DFT results

TiCl₄ on aminated monoclinic HfO₂(001) bearing 3.8 nm⁻² bridging NH₂ and 3.8 nm⁻² bridging OH, non-dissociative adsorption, θ = 0.95 nm⁻² | r²SCAN+rVV10 (remark: the surface is metastable, as it has a lower form) | shortest bond from adsorbate Cl to surface Hf 2.84 Å | shortest bond from adsorbate Ti to surface O 1.88 Å | closest H···Cl hydrogen-bonding contact, surface N-H as donor 2.35 Å | largest change in Ti-Cl bond length on adsorption 0.218 Å